Calculated properties

fcc Ca in Fm-3m | PBEsol (remark: not checked against measurements) | e-ph coupling constant 0.148 | transport e-ph coupling strength λtr 0.153 | logarithmic average phonon frequency ω_log 11.8 meV
In2Pt in Fm-3m, No. 225 | RPBE (remark: not checked against measurements) | e-ph coupling constant 0.359 | transport e-ph coupling strength λtr 0.331 | logarithmic average phonon frequency ω_log 9.59 meV